clean W(110) surface, reaction SiH3(NiPr2) → SiH2(NiPr2)* + H* (SiH3(NiPr2) = (diisopropylamino)silane) at a full inhibitor layer of butanethiol (bound by BuSH → C4H9* + S* + ½ H2; 2.7 per nm²), less one molecule per cell,, cell footprint 1.48 nm², gas pressure set to 10 Pa by transition-state theory on rev-vdW-DF2//r²SCAN+rVV10 (remark: not checked against measurements; assumes that the H is carried off; from a constrained structure, not a true saddle; with estimated vibrations) => log10 of the net rate per site in s⁻¹, ignoring competing reactions (150 °C) 4.3, log10 of the net rate per site in s⁻¹, ignoring competing reactions (250 °C) 4.3, log10 of the net rate per site in s⁻¹, ignoring competing reactions (350 °C) 4.3